compound  system  method  remark  ¹⁷O NMR quadrupolar coupling parameter C_Q [MHz]
amorphous InGaZnO4 of low density (4.75 g/cm³)  O atom (bonded to 2 Ga and 1 Zn; 3.13 Å from the defect) at an O vacancy (charge +2; the missing O was bonded to 1 In, 1 Ga and 1 Zn; nearest metals In at 2.3 Å, Zn at 2.4 Å, Ga at 2.7 Å, Zn at 2.9 Å and Zn at 3.5 Å)  LAK on r²SCAN geometries  such values missed their lab check; a learned potential made the glass; includes a lasting rearrangement of the glass  3.85